Simulation summary

crystal & symmetry & functional & remark & ω$_{max}$(Γ) [1/cm] & experiment \\
\hline
Ta$_{4}$AlC$_{3}$ MAX phase & - & PBEsol, harmonic, on the crystal relaxed again in that & without LO-TO splitting & 726 & highest zone-centre phonon = 685 cm⁻¹ (α, highest Raman-active mode, E1g, Raman spectroscopy) \\
NdVO4 & I41/amd & HSEsol & without LO-TO splitting & 938 & highest zone-centre phonon = 871 cm⁻¹ (zircon, single crystal, 298 K, A1g, highest Raman-active mode) \\